First-principles data

When an F atom (bonded to Al and Ru of the surface) of reacted CF (split into C (on Al and Ru) and F (on Al and Ru)) on bare (110) face of RuAl (coverage = 1.00/nm2) is calculated with r²SCAN on r²SCAN+rVV10 geometries (remark: other products may be lower), the ground-state partial charge on F from Bader analysis is -0.83 e, the q_Bader(F) with the core hole (hole charge included) is -0.10 e and the core-hole-induced increase in the adsorbate's Bader electron count (overestimates CT) is 0.34.